Computed values

Al2 As1 In3 Sb4(100) in #119, thickness t = 4.5 Å; WC (remark: doubtful: it includes the strain energy of another functional's geometry); surface energy 0.5 J m⁻²
K2AgNiBr6 in R-3, (10-10) surface, 6.3 Å film; r²SCAN; surface energy 0.2 J m⁻²
In4 Ir1 La1(001) in #51, thickness t = 14.9 Å; r²SCAN; surface energy 0.9 J m⁻²
O4 V1 W1(001) in #113, thickness t = 11.1 Å; HSE06 (remark: doubtful: it includes the strain energy of another functional's geometry); surface energy 0.3 J m⁻²
HfO2 in P42/nmc, (100) surface, 8.9 Å film; optB88-vdW (remark: doubtful: it includes the strain energy of another functional's geometry); surface energy 1.9 J m⁻²
Cu1 Ir1 Pd1 Ti1(110) in #216, thickness t = 8.5 Å; r²SCAN; surface energy 2.1 J m⁻²
Mo3Pt2N in P4132, (001) surface, 3.4 Å film; r2SCAN+SOC (remark: doubtful: it includes the strain energy of another functional's geometry); surface energy 2.7 J m⁻²
Cu3 Ir1(100) in #129, thickness t = 8.0 Å; LDA (remark: doubtful: it includes the strain energy of another functional's geometry); surface energy 2.6 J m⁻²
Cu3Sn in P63/mmc, (11-20) surface, 13.7 Å film; r2SCAN+SOC (remark: doubtful: it includes the strain energy of another functional's geometry); surface energy 1.1 J m⁻²
Co1 Ga1 Y1(101̄0) in #189, thickness t = 17.9 Å; r²SCAN; surface energy 1.6 J m⁻²
Ru1 Se1 Te1(001) in #198, thickness t = 9.2 Å; PBEsol; surface energy 1.1 J m⁻²
InBiTe2 in R-3m, (11-20) surface, 9.0 Å film; PET-OMat-S (machine-learned potential); surface energy 0.2 J m⁻²